Computed values

| Formula | Symmetry | Method | DOS near EF (about ±0.2 eV) [states/eV per atom] |
|---|---|---|---|
| WMoC | #109 | revPBE | 0.400 |